First-principles data

We ran r2SCAN-D4//ωB97X-D3(BJ) on gaseous Ru(CH3N(CH3)NH)Cl3 (remark: a ground state's spin is unsure) and found that its ΔE_ST (triplet minus singlet) is -11.5 kJ/mol.